Calculated properties

## hexagonal Rb3AgTe (P63/m)
DFT (PBEsol) results
remark: doubtful
density of states within about 0.2 eV of the Fermi level: 0.431 states/eV per atom

## Ti3Zn2Sn (P4/mmm), on the lattice of Ti3Zn2Ga
hybrid DFT (HSE06) results
density of states within about 0.2 eV of the Fermi level: 0.573 states/eV per atom

## Ca2Pd4SiGeSb2 (Amm2)
BEEF-vdW results
density of states within about 0.2 eV of the Fermi level: 0.455 states/eV per atom

## hexagonal Sr3ZnMg3Si2 (P-62m)
HISS results
density of states within about 0.2 eV of the Fermi level: 0.583 states/eV per atom

## ε-Ag3Sn (Pmmn), +2% biaxial (001) strain at constant perpendicular cell length
WC results
density of states within about 0.2 eV of the Fermi level: 0.264 states/eV per atom

## tetragonal HfZrCu2 (P4mm)
hybrid DFT (HSE06) results
density of states within about 0.2 eV of the Fermi level: 0.470 states/eV per atom
mean Fermi velocity: 5.261 10⁵ m/s
shear modulus (Hill average): 57.16 GPa
Young's modulus (Hill average): 148.2 GPa
elastic constant C11: 183.5 GPa
elastic constant C12: 74.28 GPa

## orthorhombic MoGeSi (Fdd2)
DFT (PBEsol) results
density of states within about 0.2 eV of the Fermi level: 0.298 states/eV per atom
shear modulus (Hill average): 100.2 GPa
Young's modulus (Hill average): 256.5 GPa
Drude plasma energy (mean over directions): 2.217 eV
resistivity times mean free path, ρλ (mean over directions): 37.11 10⁻¹⁶ Ω m²
Poisson's ratio (Hill average): 0.280

## tetragonal Ir2CuZn (P4mm), -1.5% uniaxial deformation along [100]
DFT (PBEsol) results
density of states within about 0.2 eV of the Fermi level: 0.671 states/eV per atom
mean Fermi velocity: 3.737 10⁵ m/s
energy relative to the unstrained cell: 2.587 meV/atom
uniaxial stress, positive in tension: -4.666 GPa

## tetragonal Ti2NiGa (P4/mmm)
PBEsol+SOC results
density of states within about 0.2 eV of the Fermi level: 1.003 states/eV per atom

## Fr2CsAuF6 (Fm-3m)
DFT (PBEsol) results
density of states within about 0.2 eV of the Fermi level: 0.918 states/eV per atom

## HfPtZn (Cmcm)
HSE03 results
density of states within about 0.2 eV of the Fermi level: 0.276 states/eV per atom

## tetragonal Mn2RhGe (P4/mmm)
MS-B86bl results
density of states within about 0.2 eV of the Fermi level: 0.587 states/eV per atom
mean Fermi velocity: 3.404 10⁵ m/s
spin polarisation near the Fermi level: -38.31 %
largest spin moment on one atom: 3.511 μB